Calculated properties

1. Pd(111) on CaZrO3(001) (orthorhombic perovskite structure): r²SCAN+rVV10 (remark: this method failed a lab check: a work of adhesion's change between two substrates) work of separation 1.35 J/m², work of adhesion (at most twice the metal's surface energy) 1.35 J/m², contact angle 107 degrees
2. LaMg3(100) grown on tin selenide (010) (Cmcm): r²SCAN+rVV10 (remark: this method failed a lab check: work of separation) work of separation 1.24 J/m²
3. I4/mmm In(101) on Pmmn Cu3Sn(021), fit 3: r²SCAN+rVV10 work of separation 1.41 J/m², shortest distance across 2.64 Å, contact potential -0.525 eV
4. hexagonal carbon(0001) grown on tetragonal germanium dioxide (100): r²SCAN+rVV10 (remark: this method failed a lab check: work of separation) work of separation 0.315 J/m²